Computed values

Formula, Symmetry, Case, Method, Remark, Result
Pb5Se4Te, No. 166, -, HSE06, -, wavenumber of the lowest-lying optical phonon at the Brillouin zone centre (negative if imaginary) 20.93 cm^-1
GdNbO4, No. 141, on the lattice of GdVO4, PBE0, -, wavenumber of the lowest-lying optical phonon at the Brillouin zone centre (negative if imaginary) -77.09 cm^-1
L12 VPd3, -, +0.75% uniaxial strain along [111], MEAM (force field), not the ground state, wavenumber of the lowest-lying optical phonon at the Brillouin zone centre (negative if imaginary) 141.9 cm^-1
InGaPBi, P3m1, -, HSE06, -, wavenumber of the lowest-lying optical phonon at the Brillouin zone centre (negative if imaginary) 39.98 cm^-1
LiCa2AgI6, No. 146, -, r²SCAN, -, wavenumber of the lowest-lying optical phonon at the Brillouin zone centre (negative if imaginary) 35.37 cm^-1; average high-frequency dielectric constant 3.942; static refractive index n(0) averaged over directions 1.985; birefringence (ne − no) 0.006
hcp Al, -, -1.6% uniaxial strain along [0001], vdW-DF3-opt1, -, wavenumber of the lowest-lying optical phonon at the Brillouin zone centre (negative if imaginary) 143.1 cm^-1
Zr3TeSe5, P31m, -, HSE06+D3(BJ), -, wavenumber of the lowest-lying optical phonon at the Brillouin zone centre (negative if imaginary) 71.00 cm^-1
Nb2Mo2CN2, Imm2, -, PET-MAD-S 1.6 (machine-learned potential), -, wavenumber of the lowest-lying optical phonon at the Brillouin zone centre (negative if imaginary) -140.8 cm^-1
SrCaFe4Ge4, No. 65, -, HSE06, -, wavenumber of the lowest-lying optical phonon at the Brillouin zone centre (negative if imaginary) 70.91 cm^-1
ScHgZnAl, No. 216, on the lattice of ScAgZnAl, PET-OMAD-S (machine-learned potential), -, wavenumber of the lowest-lying optical phonon at the Brillouin zone centre (negative if imaginary) 127.7 cm^-1
Zr2TiNi, No. 123, -, PBEsol, -, wavenumber of the lowest-lying optical phonon at the Brillouin zone centre (negative if imaginary) 113.4 cm^-1
RbNa2H3, No. 71, on the lattice of CsNa2H3, r²SCAN, -, wavenumber of the lowest-lying optical phonon at the Brillouin zone centre (negative if imaginary) 65.41 cm^-1; average high-frequency dielectric constant 2.720; static refractive index n(0) averaged over directions 1.649
InGa2AlP4, No. 82, -, r²SCAN, -, "wavenumber of the lowest-lying optical phonon at the Brillouin zone centre (negative if imaginary) 99.84 cm^-1; lattice thermal conductivity at 300 K, averaged over x, y and z 37.05 W/(m K); κL (⊥ c, 300 K) 38.16 W/(m K); c-axis lattice thermal conductivity at 300 K 34.84 W/(m K); κl,avg (300 K, no isotope scattering) 37.62 W/(m K)"
Pd5PtAg2, No. 10, -, PBEsol, -, wavenumber of the lowest-lying optical phonon at the Brillouin zone centre (negative if imaginary) 61.88 cm^-1
NaO3, P21, "+1% uniaxial strain along [001], other dimensions held", PET-OMat-S (machine-learned potential), -, wavenumber of the lowest-lying optical phonon at the Brillouin zone centre (negative if imaginary) 87.80 cm^-1
SrCa2Ga, No. 123, -, PBEsol, -, wavenumber of the lowest-lying optical phonon at the Brillouin zone centre (negative if imaginary) 57.08 cm^-1; phonon-limited in-plane resistivity ρab at 300 K 38.78 μΩ-cm; 300 K lattice-scattering resistivity along c 29.14 μΩ-cm; electron-phonon coupling constant λ 0.344; mean free path le of conduction electrons at 300 K 5.282 nm